Calculated properties

Crystal, Symmetry, Functional, Result
BaIrAl3, Imma, r²SCAN, N_5d(EF) of Ba in states/(eV·Ba atom) 0.15; N_5d(EF) of Ir in states/(eV·Ir atom) 0.27; N_3p(EF) of Al in states/(eV·Al atom) 0.18
Th2Hg3Sn3, Pmmm, r²SCAN, N_6d(EF) of Th in states/(eV·Th atom) 0.68; N_5f(EF) of Th in states/(eV·Th atom) 0.45; N_5d(EF) of Hg in states/(eV·Hg atom) 0.022; N_5s(EF) of Sn in states/(eV·Sn atom) 0.041; N_5p(EF) of Sn in states/(eV·Sn atom) 0.39
Ni8In2Bi, P4/mmm, r²SCAN, N_3d(EF) of Ni in states/(eV·Ni atom) 0.73; N_5s(EF) of In in states/(eV·In atom) 0.072; N_5p(EF) of In in states/(eV·In atom) 0.16; N_6s(EF) of Bi in states/(eV·Bi atom) 0.020; N_6p(EF) of Bi in states/(eV·Bi atom) 0.24
Ba11Sr3, Immm, r²SCAN, N_5d(EF) of Ba in states/(eV·Ba atom) 0.70; N_4d(EF) of Sr in states/(eV·Sr atom) 0.49
CeBiNpN2, I4mm, r²SCAN, N_2p(EF) of N in states/(eV·N atom) 0.050
HgGeS, Pmmn, r2SCAN+rVV10, N_5d(EF) of Hg in states/(eV·Hg atom) 0.00; N_4s(EF) of Ge in states/(eV·Ge atom) 0.018; N_4p(EF) of Ge in states/(eV·Ge atom) 0.016; N_3p(EF) of S in states/(eV·S atom) 0.043
La5Ni2Sb, I4/mcm, r²SCAN, N_5d(EF) of La in states/(eV·La atom) 0.95; N_4f(EF) of La in states/(eV·La atom) 0.10; N_3d(EF) of Ni in states/(eV·Ni atom) 0.35; N_5s(EF) of Sb in states/(eV·Sb atom) 0.033; N_5p(EF) of Sb in states/(eV·Sb atom) 0.16
PrB4, P4/mbm, r²SCAN, N_5d(EF) of Pr in states/(eV·Pr atom) 0.21; N_2p(EF) of B in states/(eV·B atom) 0.054
KCeVS4, P21/m, r2SCAN+rVV10, N_5d(EF) of Ce in states/(eV·Ce atom) 0.10; N_4f(EF) of Ce in states/(eV·Ce atom) 0.20; N_3d(EF) of V in states/(eV·V atom) 1.30; N_3p(EF) of S in states/(eV·S atom) 0.13
SrCoGe2, R-3m, r²SCAN, N_4d(EF) of Sr in states/(eV·Sr atom) 0.45; N_3d(EF) of Co in states/(eV·Co atom) 1.07; N_4s(EF) of Ge in states/(eV·Ge atom) 0.014; N_4p(EF) of Ge in states/(eV·Ge atom) 0.31
NiPt, P2, r²SCAN, N_3d(EF) of Ni in states/(eV·Ni atom) 0.88; N_5d(EF) of Pt in states/(eV·Pt atom) 0.68
HfNbMn, Imma, r²SCAN, N_5d(EF) of Hf in states/(eV·Hf atom) 0.54; N_4d(EF) of Nb in states/(eV·Nb atom) 0.53; N_3d(EF) of Mn in states/(eV·Mn atom) 0.54
SrMg2Ag, Cmcm, r²SCAN, N_4d(EF) of Sr in states/(eV·Sr atom) 0.82; N_4d(EF) of Ag in states/(eV·Ag atom) 0.026
Rh5Pt3, P4/mmm, r²SCAN, N_4d(EF) of Rh in states/(eV·Rh atom) 1.61; N_5d(EF) of Pt in states/(eV·Pt atom) 1.00
AgZn4Al7, P-3m1, r²SCAN, N_4d(EF) of Ag in states/(eV·Ag atom) 0.054; N_3d(EF) of Zn in states/(eV·Zn atom) 0.012; N_3p(EF) of Al in states/(eV·Al atom) 0.25
Tl2Mn2CrS6, C2/m, r²SCAN, N_6s(EF) of Tl in states/(eV·Tl atom) 0.040; N_6p(EF) of Tl in states/(eV·Tl atom) 0.23; N_3d(EF) of Mn in states/(eV·Mn atom) 0.56; N_3d(EF) of Cr in states/(eV·Cr atom) 0.18; N_3p(EF) of S in states/(eV·S atom) 0.31
Al8Ge, I4/mmm, r²SCAN, N_3p(EF) of Al in states/(eV·Al atom) 0.23; N_4s(EF) of Ge in states/(eV·Ge atom) 0.095; N_4p(EF) of Ge in states/(eV·Ge atom) 0.30
V2CrPt9, P4/mmm, r²SCAN, N_3d(EF) of V in states/(eV·V atom) 1.30; N_3d(EF) of Cr in states/(eV·Cr atom) 0.86; N_5d(EF) of Pt in states/(eV·Pt atom) 0.76
La10Si3Sb3, P-62m, r²SCAN, N_5d(EF) of La in states/(eV·La atom) 0.90; N_4f(EF) of La in states/(eV·La atom) 0.075; N_3p(EF) of Si in states/(eV·Si atom) 0.15; N_5s(EF) of Sb in states/(eV·Sb atom) 0.010; N_5p(EF) of Sb in states/(eV·Sb atom) 0.093
Co2NiPd6, C2/m, r²SCAN, N_3d(EF) of Co in states/(eV·Co atom) 0.96; N_3d(EF) of Ni in states/(eV·Ni atom) 0.96; N_4d(EF) of Pd in states/(eV·Pd atom) 0.50
Y4Ga5Ge2, P2/m, r²SCAN, N_4d(EF) of Y in states/(eV·Y atom) 0.68; N_4s(EF) of Ga in states/(eV·Ga atom) 0.051; N_4p(EF) of Ga in states/(eV·Ga atom) 0.29; N_4s(EF) of Ge in states/(eV·Ge atom) 0.015; N_4p(EF) of Ge in states/(eV·Ge atom) 0.17
Ti2Te3, R-3c, r2SCAN+rVV10, N_3d(EF) of Ti in states/(eV·Ti atom) 0.94; N_5s(EF) of Te in states/(eV·Te atom) 0.002; N_5p(EF) of Te in states/(eV·Te atom) 0.042
Hf2Mn2Si2C, C2/m, r²SCAN, N_5d(EF) of Hf in states/(eV·Hf atom) 0.43; N_3d(EF) of Mn in states/(eV·Mn atom) 0.78; N_3p(EF) of Si in states/(eV·Si atom) 0.11; N_2p(EF) of C in states/(eV·C atom) 0.12
Ca2Pt7GaAs3, I-4m2, r²SCAN, N_3d(EF) of Ca in states/(eV·Ca atom) 0.14; N_5d(EF) of Pt in states/(eV·Pt atom) 0.34; N_4s(EF) of Ga in states/(eV·Ga atom) 0.048; N_4p(EF) of Ga in states/(eV·Ga atom) 0.089; N_4s(EF) of As in states/(eV·As atom) 0.030; N_4p(EF) of As in states/(eV·As atom) 0.33
LaPd4Bi4, I4/m, r2SCAN+rVV10, N_5d(EF) of La in states/(eV·La atom) 0.47; N_4f(EF) of La in states/(eV·La atom) 0.052; N_4d(EF) of Pd in states/(eV·Pd atom) 0.24; N_6s(EF) of Bi in states/(eV·Bi atom) 0.033; N_6p(EF) of Bi in states/(eV·Bi atom) 0.55
Ba4GaSn3, Pmm2, r²SCAN, N_5d(EF) of Ba in states/(eV·Ba atom) 0.38; N_4s(EF) of Ga in states/(eV·Ga atom) 0.015; N_4p(EF) of Ga in states/(eV·Ga atom) 0.91; N_5s(EF) of Sn in states/(eV·Sn atom) 0.010; N_5p(EF) of Sn in states/(eV·Sn atom) 0.15
YO, R-3m, r²SCAN, N_4d(EF) of Y in states/(eV·Y atom) 0.31; N_2p(EF) of O in states/(eV·O atom) 0.013
YSc2Au2, P4/mbm, r²SCAN, N_4d(EF) of Y in states/(eV·Y atom) 1.75; N_3d(EF) of Sc in states/(eV·Sc atom) 1.51; N_5d(EF) of Au in states/(eV·Au atom) 0.090
Ag5CuCl8, I-4, r2SCAN+U+rVV10, N_4d(EF) of Ag in states/(eV·Ag atom) 0.60; N_3d(EF) of Cu in states/(eV·Cu atom) 0.32; N_3p(EF) of Cl in states/(eV·Cl atom) 0.46
Sc2Pd6B, R-3m, r²SCAN, N_3d(EF) of Sc in states/(eV·Sc atom) 0.29; N_4d(EF) of Pd in states/(eV·Pd atom) 0.19; N_2p(EF) of B in states/(eV·B atom) 0.50
RhPd2PtSn2, Pmc21, r²SCAN, N_4d(EF) of Rh in states/(eV·Rh atom) 0.46; N_4d(EF) of Pd in states/(eV·Pd atom) 0.12; N_5d(EF) of Pt in states/(eV·Pt atom) 0.17; N_5s(EF) of Sn in states/(eV·Sn atom) 0.026; N_5p(EF) of Sn in states/(eV·Sn atom) 0.17
Cu4Au3Zn4, Immm, r²SCAN, N_3d(EF) of Cu in states/(eV·Cu atom) 0.070; N_5d(EF) of Au in states/(eV·Au atom) 0.078; N_3d(EF) of Zn in states/(eV·Zn atom) 0.006